Compound	Symmetry	Functional	Remark	Hole effective mass (harmonic mean over directions) [m_0]
CsKAuSb	Ama2	GGA-PBEsol	doubtful	1.260